binary-encounter-Bethe (BEB) theory on G0W0 levels//ωB97X-D3(BJ) predicts that gaseous TeBr3 (name: tellurium tribromide) (remark: not checked against measurements) has a total electron impact ionisation cross-section at 10 eV of 0.157 Å², a total electron impact ionisation cross-section at 12 eV of 1.51 Å², a total electron impact ionisation cross-section at 15 eV of 4.86 Å², a total electron impact ionisation cross-section at 20 eV of 9.61 Å², a total electron impact ionisation cross-section at 30 eV of 15.1 Å² and a total electron impact ionisation cross-section at 50 eV of 18.3 Å².
GGA-PBEsol predicts that the band of the Si-O stretch of OH bonded to Si (mixed with the motion of the slab's own bonds; one mode per cell) at the reacting site after the step O-Hf(OMe)3* + H2S → O-Hf(OMe)2(SH)* + MeOH (earlier: Hf(OMe)4 monomer binds at O-H and loses OMe as MeOH) on α-cristobalite SiO2(101) surface with 4.9 single silanol groups per nm² (A_cell = 1.6 nm²) (remark: such values missed their lab check in r2SCAN+rVV10; the product may have lower forms) has a harmonic frequency of 924 cm-1.
HSE predicts that nitrogen incorporated on the oxygen sublattice neighboring a missing yttrium atom in cubic yttria (charge -3, spin 1/2, on the Y site with 6 O at a mean 2.28 Å, about C1 symmetry, nucleus: Y with 1 N at 2.23 Å and 5 O at 2.23 to 2.43 Å, 2.23 Å from the atom with the most spin) has an integrated spin magnetization in the atom's Voronoi volume of 0.001 electrons, a s-orbital spin population in the atom's PAW sphere of -0.002 electrons, a net p-electron spin within the atom's projector augmented-wave sphere of -0.001 electrons, an atomic d spin population ρd (PAW sphere) of -0.001 electrons and a Nf↑ − Nf↓ in the atom's PAW sphere of 0.003 electrons.
ωB97M-V//ωB97X-D3(BJ) gives the gas-phase abstraction Ru(chd)(CO)3 + O → Ru(cyclo[CH2CHCHCHCHCH])(CO)3 + OH (chd: 1,3-cyclohexadiene) an Eckart transmission coefficient for the highest-energy transition state at 100 °C of 1, an Eckart transmission coefficient for the highest-energy transition state at 200 °C of 1, an Eckart transmission coefficient for the highest-energy transition state at 300 °C of 1 and an Eckart transmission coefficient for the highest-energy transition state at 400 °C of 1.
r2SCAN+rVV10//rev-vdW-DF2 gives Ir(hfac)(CO)2* → Ir(CF3C(O)CC(CF3)O)(CO)2* + H* on Ir(211) at 4.4 Al per nm² precoverage (1.82 nm² cell, hfac: hexafluoroacetylacetonate) (remark: the same calculation in rev-vdW-DF2 missed its lab check on clean surfaces' barriers; the barrier may be too high, as the path starts above the reactants' lowest state; the clean surface's value is doubtful) a transition-state energy relative to that on the clean surface, both referenced to the gas phase of -1.54 eV.
HSE06 ΔSCF on r2SCAN+rVV10 geometries gives a Cl atom (bonded to Ta, and to 2 Hf of the surface) of intact adsorbed TaCl5 on bare m-HfO2(001) surface (adsorbed at a surface density of 0.95 × 10¹⁴ per cm²) (remark: not checked against measurements; the surface is metastable, as it has a lower form; at best metastable, as a reacted form is lower) a Cl 2p3/2 CLS relative to gas-phase TaCl5 (Cl bonded to Ta, averaged over 5 atoms) of -0.86 eV.
DD-RSH-CAM gives phosphorus incorporated on the aluminum sublattice in cubic ordered In0.25Al0.75As in P-43m (chemically ordered alloy) a 0–0 transition energy for hole capture starting from charge state 0 of 1.20 eV, an E_rel (h⁺ capture at q = 0) of 0.18 eV, an average phonon energy for hole capture in charge state 0 of 29 meV, a HR factor S, lower limit (h⁺ capture, charge state 0) of 6.3, a classical NMP hole-capture barrier (initial charge state 0) of 1.40 eV and a photoluminescence peak energy for radiative recombination of a valence-band hole with the defect in charge state 0 of 1.02 eV.
LAK on r2SCAN geometries predicts that an O atom (bonded to 2 In, 1 Ga and 1 Zn at 1.82 to 2.53 Å) in amorphous In-Ga-Zn oxide (In:Ga:Zn = 2:1:2) (defect-free, quenched sample 5) (remark: such values missed their lab check; a learned potential made the glass) has a ¹⁷O quadrupole coupling constant (C_Q) of 2.61 MHz.
GGA-PBEsol gives Zn/Zr co-substituted wurtzite AlN with cation-site fractions of 16.7% Zn and 16.7% Zr (film orientation (0001), -1% biaxial strain, single quasi-random Al32Zn8Zr8N48 supercell, lowest unconstrained path located for switching 48 formula units) (remark: not checked against measurements) an activation barrier for ferroelectric switching of 74.0 meV per formula unit.
ωB97X-D3(BJ) gives the reactant complex of the gas-phase abstraction Al(CH3CH(CH3)O)(CH3)2 + H → Al(CH3C(CH3)O)(CH3)2 + H2 (doublet) a ΔS(298 K, 1 bar) relative to separated reactants of -93.9 J/(mol K), a r(Al–H) for the extra bond linking the two reactants of 1.60 Å, a MBO of the extra Al–H bond between the two reactants of 0.95, a Hirshfeld charge of the first reactant fragment of 0.18 e and a net spin population (α − β) on the first reactant moiety of 0.97.
rev-vdW-DF2 predicts that an ordered monolayer of the phosphonic acid C11H26NO3P (R-PO(OH)2 → RPO3H* + ½ H2, R = 11-aminoundecyl) on bare Mo(110) (3.58 molecules per nm², 1 per cell) (remark: this kind of calculation missed its lab check; such changes were mostly too negative) has a WF shift vs. uncoated substrate of -1.89 eV.
r2SCAN with a full core hole gives an O atom (neighbours Zn at 1.89 Å (which has 4 O), Zn at 1.95 Å (4 O), Zn at 1.97 Å (4 O), Zn at 2.07 Å (4 O); 3.86 Å from the defect) at an O vacancy (charge 0; the missing O was bonded to 2 In and 2 Zn; nearest metals In at 1.5 Å, Zn at 2.0 Å, In at 2.5 Å, Zn at 2.5 Å and Zn at 3.3 Å) in a-InZnO (In:Zn = 1:5) (remark: such values missed their lab check; a learned potential made the glass; includes a lasting rearrangement of the glass) an O K-edge NEXAFS onset shift referenced to the same atom without the defect of 0.48 eV and an O K-edge XANES centroid shift (same atom, with defect minus without) of -0.13 eV.